BN in #216, complex formed by substitutional S on the N site and substitutional S on the N site, q = 0
functional: r2SCAN meta-GGA
remark: such values missed their lab check
nitrogen 1s initial-state core-level shift (CLS) in binding energy with respect to the pristine crystal, for the one atom with the lower value among 2 inequivalent types 2.3 Å from the center of the defect: -0.51 eV
N 1s BE(defective) − BE(pristine), initial state only, 2-atom mean for the higher-valued of 2 kinds of site at 2.3 Å from the defect centre: 0.51 eV
nitrogen 1s initial-state core-level shift (CLS) in binding energy with respect to the pristine crystal, for the one atom with the lower value among 2 inequivalent types 2.9 Å from the center of the defect: 0.32 eV
initial-state N 1s core-level binding energy shift relative to the pristine crystal for an atom 2.9 Å from the defect center (higher value of 2 inequivalent site types at that distance): 0.40 eV
initial-state N 1s core-level binding energy shift relative to pristine bulk for an atom 3.4 Å from the defect center (3rd highest value among 3 inequivalent site types at that distance): 0.00 eV
ΔE$_B$(N 1s) relative to the perfect crystal (initial state, mean of 2 atoms 3.4 Å from the defect centre, 2nd highest value among 3 kinds of site there): 0.20 eV